Simulation summary

clean Ru(0001), H2O adsorbed on a full inhibitor layer of isopropanol (bound by iPrOH → C3H7O* + ½ H2; 3.8 per nm²), surface cell area 1.57 nm²
functional: r²SCAN+rVV10
remark: includes a rearrangement of the surface
minimum O(molecule)–Ru(surface) distance: 2.17 Å
minimum H(molecule)–O(surface) distance: 1.40 Å
Δd_max(O–H)/d_0 upon adsorption: 11 %
q_Bader of the adsorbed molecule: 0.02 e